Formula, Space group, Functional, Result
D019 Fe3Ga, "P6_3/mmc, hexagonal", r2SCAN, ⟨q_Bader⟩(Fe) 0.03 e; ⟨q_Bader⟩(Ga) -0.10 e
Nb3AsTe3, "P6_3/m, hexagonal", r2SCAN, ⟨q_Bader⟩(Nb) 1.08 e; ⟨q_Bader⟩(As) -1.22 e; ⟨q_Bader⟩(Te) -0.68 e
La8Co3Ir, "Cm, monoclinic", r2SCAN, ⟨q_Bader⟩(La) 0.81 e; ⟨q_Bader⟩(Co) -1.50 e; ⟨q_Bader⟩(Ir) -2.01 e
TiCo4Al3, "I4/mmm, tetragonal", r2SCAN, ⟨q_Bader⟩(Ti) 1.38 e; ⟨q_Bader⟩(Co) -1.76 e; ⟨q_Bader⟩(Al) 1.88 e
axinite-(Fe) (Ca2FeAl2HSi4BO16), -, r²SCAN+U, ⟨q_Bader⟩(O) -1.65 e
La3YAl8, "R3m, rhombohedral", r2SCAN, ⟨q_Bader⟩(La) 1.07 e; ⟨q_Bader⟩(Y) 1.43 e; ⟨q_Bader⟩(Al) -0.58 e
Rb2TiI4Br2, C2/m, r²SCAN+rVV10, ⟨q_Bader⟩(Rb) 0.85 e; ⟨q_Bader⟩(Ti) 1.81 e; ⟨q_Bader⟩(I) -0.57 e; ⟨q_Bader⟩(Br) -0.61 e
MnSeO3, P21/c, r²SCAN+U, ⟨q_Bader⟩(Mn) 1.60 e; ⟨q_Bader⟩(Se) 2.05 e; ⟨q_Bader⟩(O) -1.21 e
Y7Ga2Te2, "Imm2, orthorhombic", r2SCAN, ⟨q_Bader⟩(Y) 1.23 e; ⟨q_Bader⟩(Ga) -2.59 e; ⟨q_Bader⟩(Te) -1.73 e
CeNi3In6, "Pmmn, orthorhombic", r2SCAN, ⟨q_Bader⟩(Ce) 1.37 e; ⟨q_Bader⟩(Ni) -0.52 e; ⟨q_Bader⟩(In) 0.03 e
SrV4O9, "P4/n, tetragonal", r²SCAN+U, ⟨q_Bader⟩(Sr) 1.68 e; ⟨q_Bader⟩(V) 2.10 e; ⟨q_Bader⟩(O) -1.12 e
U2Mn12P7, P-6, r2SCAN, ⟨q_Bader⟩(U) 1.43 e; ⟨q_Bader⟩(Mn) 0.57 e; ⟨q_Bader⟩(P) -1.39 e
Mn2AlC, "P6_3/mmc, hexagonal", r2SCAN, ⟨q_Bader⟩(Mn) 0.51 e; ⟨q_Bader⟩(Al) 0.33 e; ⟨q_Bader⟩(C) -1.34 e
Cs2LaGdO4, "P-3m1, trigonal", r2SCAN, ⟨q_Bader⟩(Cs) 0.78 e; ⟨q_Bader⟩(La) 2.04 e; ⟨q_Bader⟩(Gd) 2.11 e; ⟨q_Bader⟩(O) -1.43 e
La2VAgN, "P4/mmm, tetragonal", r2SCAN, ⟨q_Bader⟩(La) 1.37 e; ⟨q_Bader⟩(V) 0.43 e; ⟨q_Bader⟩(Ag) -1.34 e; ⟨q_Bader⟩(N) -1.82 e
Ni2N, P4/mmm, r2SCAN, ⟨q_Bader⟩(Ni) 0.60 e; ⟨q_Bader⟩(N) -1.21 e